{"compound": "4H-SiC", "space_group": "P6_3mc", "system": "V_Si, polytype 4H, site Si_h, q = +2, N_def = 1E20 cm^-3, carrier scattering excluded", "method": "PBEsol (partly with r2SCAN force constants) + T-matrix and Boltzmann transport", "remark": "the same calculation in r2SCAN missed its lab check on dopants that give free carriers; the defect's scattering is probably a little low; the change in the bonds probably reaches beyond the atoms calculated; from a small supercell, whose images affect the defect strongly; a lower structure may have been missed; this charge state may not be the stable one; sensitive to a small gap between the defect's levels", "phonon thermal conductivity normal to the c-axis at room temperature [W m⁻¹ K⁻¹]": 130, "phonon thermal conductivity parallel to the c-axis at room temperature [W m⁻¹ K⁻¹]": 121}